Calculated properties

indium zinc oxide (amorphous, 1 In per 5 Zn), Zn atom (bonded to 4 O at 1.94 to 2.03 Å) (the 2nd highest in coupling of 3 such), defect-free, quenched sample 6 | HSE06 on r2SCAN geometries (remark: such values missed their lab check; a learned potential made the glass) | quadrupole coupling C_Q of ⁶⁷Zn 14.1 MHz
indium zinc oxide (amorphous, 1 In per 3 Zn), Zn atom (bonded to 4 O; 3.08 Å from the defect) at interstitial H (charge +1; as a hydroxyl; nearest metals Zn at 2.3 Å, Zn at 2.5 Å, In at 2.8 Å, In at 2.8 Å and In at 3.0 Å) | LAK on r2SCAN geometries (remark: such values missed their lab check; a learned potential made the glass; includes a lasting rearrangement of the glass; the sign means little, as η is near 1) | quadrupole coupling C_Q of ⁶⁷Zn 35.6 MHz
amorphous In-Ga-Zn oxide (In:Ga:Zn = 1:3:6), Zn atom (bonded to 3 O; to 4 O without the defect; 3.86 Å from the defect) at an O vacancy holding one H (charge +1; as H on metal; the missing O was bonded to 1 Ga and 3 Zn; nearest metals Zn at 1.7 Å, Zn at 2.1 Å, Ga at 2.7 Å, Zn at 2.7 Å and Ga at 3.5 Å) | HSE06 on r2SCAN geometries (remark: such values missed their lab check; a learned potential made the glass) | quadrupole coupling C_Q of ⁶⁷Zn 49.4 MHz
amorphous phase of In-Ga-Zn-O with 3:1:1 cation stoichiometry, Zn atom (bonded to 4 O at 1.91 to 2.07 Å), defect-free, quenched sample 8 | r2SCAN meta-GGA (remark: such values missed their lab check; a learned potential made the glass) | quadrupole coupling C_Q of ⁶⁷Zn -23.9 MHz | field-gradient asymmetry η 0.27
amorphous Ga-Zn oxide (Ga:Zn = 1:5), Zn atom (bonded to 4 O at 1.95 to 2.16 Å), defect-free, quenched sample 5 | r2SCAN meta-GGA (remark: such values missed their lab check; a learned potential made the glass) | quadrupole coupling C_Q of ⁶⁷Zn 27.1 MHz | field-gradient asymmetry η 0.40
indium zinc oxide (amorphous, 1 In per 2 Zn), Zn atom (bonded to 5 O at 1.93 to 2.22 Å), defect-free, quenched sample 3 | r2SCAN meta-GGA (remark: such values missed their lab check; a learned potential made the glass) | quadrupole coupling C_Q of ⁶⁷Zn -30.3 MHz | field-gradient asymmetry η 0.43
gallium zinc oxide (amorphous, 1 Ga per 2 Zn), Zn atom (bonded to 4 O; 3.35 Å from the defect) at an O vacancy (charge 0; the missing O was bonded to 1 Ga and 3 Zn; nearest metals Zn at 1.5 Å, Ga at 1.7 Å, Zn at 2.2 Å, Zn at 2.2 Å and Zn at 3.3 Å) | LAK on r2SCAN geometries (remark: such values missed their lab check; a learned potential made the glass) | quadrupole coupling C_Q of ⁶⁷Zn -19.7 MHz
amorphous In-Ga-Zn oxide (In:Ga:Zn = 5:1:6), Zn atom (bonded to 4 O; 3.48 Å from the defect) at interstitial H (charge -1; as a hydroxyl; nearest metals In at 2.7 Å, Zn at 2.7 Å, Ga at 2.8 Å, Zn at 2.8 Å and Zn at 3.3 Å) | LAK on r2SCAN geometries (remark: such values missed their lab check; a learned potential made the glass; it may ionize in a larger cell; metals trap two of the electrons, and in HSE06 such forms are almost never as stable as charge +1) | quadrupole coupling C_Q of ⁶⁷Zn 19.6 MHz
amorphous phase of In-Ga-Zn-O with 2:1:3 cation stoichiometry, Zn atom (neighbours O at 1.94, 1.97 and 2.03 Å; H at 1.67 Å; nearest metal Zn at 2.91 Å; 1.67 Å from the defect) at interstitial H (charge -1; as H on metal; nearest metals Zn at 1.7 Å, Ga at 1.8 Å, In at 2.6 Å, Ga at 3.0 Å and Zn at 3.0 Å) | HSE06 on r2SCAN geometries (remark: such values missed their lab check; a learned potential made the glass; usually not the lowest form at this charge) | quadrupole coupling C_Q of ⁶⁷Zn 14.3 MHz | field-gradient asymmetry η 0.84
gallium zinc oxide (amorphous, 1 Ga per 1 Zn), Zn atom (bonded to 5 O; to 4 O without the defect; 2.58 Å from the defect) at interstitial H (charge -1; as a hydroxyl; nearest metals Ga at 2.5 Å, Zn at 2.6 Å, Zn at 2.8 Å, Zn at 2.8 Å and Ga at 3.1 Å) | r2SCAN meta-GGA (remark: such values missed their lab check; a learned potential made the glass; metals trap two of the electrons; includes a lasting rearrangement of the glass) | quadrupole coupling C_Q of ⁶⁷Zn 27.9 MHz | field-gradient asymmetry η 0.27
amorphous phase of In-Ga-Zn-O with 1:1:4 cation stoichiometry, Zn atom (bonded to 4 O at 1.90 to 1.99 Å), defect-free, quenched sample 6 | r2SCAN meta-GGA (remark: such values missed their lab check; a learned potential made the glass; the sign means little, as η is near 1) | quadrupole coupling C_Q of ⁶⁷Zn -13.7 MHz | field-gradient asymmetry η 0.99
amorphous phase of In-Ga-Zn-O with 1:1:2 cation stoichiometry, Zn atom (bonded to 4 O at 1.92 to 2.00 Å), defect-free, quenched sample 8 | r2SCAN meta-GGA (remark: such values missed their lab check; a learned potential made the glass; the sign means little, as η is near 1) | quadrupole coupling C_Q of ⁶⁷Zn 14.0 MHz | field-gradient asymmetry η 0.91
low-density a-InGaZnO<sub>4</sub> model with ρ = 4.75 g·cm⁻³, Zn atom (bonded to 4 O; 2.12 Å from the defect) at an O vacancy (charge +2; the missing O was bonded to 2 Ga and 2 Zn; nearest metals Ga at 1.7 Å, Zn at 2.1 Å, Ga at 2.5 Å, Zn at 2.7 Å and Ga at 3.1 Å) | HSE06 on r2SCAN geometries (remark: such values missed their lab check; a learned potential made the glass; includes a lasting rearrangement of the glass) | quadrupole coupling C_Q of ⁶⁷Zn -10.3 MHz
indium zinc oxide (amorphous, 1 In per 1 Zn), Zn atom (bonded to 4 O at 1.84 to 2.06 Å), defect-free, quenched sample 5 | HSE06 on r2SCAN geometries (remark: such values missed their lab check; a learned potential made the glass) | quadrupole coupling C_Q of ⁶⁷Zn -29.1 MHz
gallium zinc oxide (amorphous, 5 Ga per 1 Zn), Zn atom (bonded to 4 O at 1.92 to 2.06 Å), defect-free, quenched sample 3 | HSE06 on r2SCAN geometries (remark: such values missed their lab check; a learned potential made the glass) | quadrupole coupling C_Q of ⁶⁷Zn -13.4 MHz
amorphous phase of In-Ga-Zn-O with 2:1:2 cation stoichiometry, Zn atom (bonded to 4 O; 3.84 Å from the defect) at an O vacancy (charge 0; the missing O was bonded to 3 In and 1 Zn; nearest metals In at 1.7 Å, Zn at 1.8 Å, In at 2.1 Å, In at 2.6 Å and Zn at 3.5 Å) | HSE06 on r2SCAN geometries (remark: such values missed their lab check; a learned potential made the glass) | quadrupole coupling C_Q of ⁶⁷Zn -25.2 MHz